Computed values

fcc Cu(111)–B32 LiAl(110) contact, stacking from bottom to top, 10:2 coincidence cell, strain ≤ 1.2%, close-packed rows rotated by 6° from one crystal to the next | r²SCAN + Landauer transport (remark: this method missed its lab check on sharp joins of pure metals; an idealized interface; sensitive to the cell, as the crystal has few channels) | specific resistance 10.7 fΩ m² | mean electron reflection probability (incident from the lower Cu) 93.5 % | mean electron reflection probability (incident from the upper LiAl) 62.0 % | Landauer conductance per area 0.07234 ×10¹⁵ S/m²
the (40-41) twin boundary in WC-type TaN | PBEsol + Landauer transport (remark: the same calculation in r2SCAN missed its lab check on pure metals' clean boundaries; a lower structure may exist; sensitive to the cell, as the crystal has few channels) | specific resistance 65.1 fΩ m² | mean electron reflection probability 74.5 % | Landauer conductance per area 0.01144 ×10¹⁵ S/m²
Σ9 (552)/(-1-12)[1-10] asymmetric tilt grain boundary in CsCl-type RhAl | r²SCAN + Landauer transport (remark: this method missed its lab check on pure metals' clean boundaries) | specific resistance 3.86 fΩ m² | mean electron reflection probability (incident from the (552) grain) 61.5 % | mean electron reflection probability (incident from the (-1-12) grain) 62.5 % | Landauer conductance per area 0.1607 ×10¹⁵ S/m²
asymmetric 21.8° grain boundary (1 -5 3)/(1 -17 5) (Σ21) in bcc W | LAK + Landauer transport (remark: the same calculation in r2SCAN missed its lab check) | specific resistance 1.57 fΩ m² | mean electron reflection probability (incident from the (1 -5 3) grain) 52.9 % | mean electron reflection probability (incident from the (1 -17 5) grain) 55.0 % | Landauer conductance per area 0.3437 ×10¹⁵ S/m²